DFT results

H-terminated Si(001)-(2×1), neutral Bi atom on Si's site, computational cell spanning 2.36 nm^2 by HSE06-D3(BJ)//r²SCAN+rVV10 (remark: r2SCAN+rVV10 missed its lab check; its electronic state is in doubt) => segregation energy from the ninth atomic layer to the top atomic layer, with that site's H gone to the gas as ½ H2 (negative if favourable) -1.66 eV